{"formula": "Ta at the [1-10] Σ11 (332) symmetric tilt grain boundary in bcc Mo", "case": "substituting on the most open Mo site, one solute atom per 0.93 nm²", "xc": "r²SCAN", "remark": "this method missed its lab check", "impurity segregation energy with respect to the substitutional position in bulk Mo (negative = attractive) [eV]": -0.11}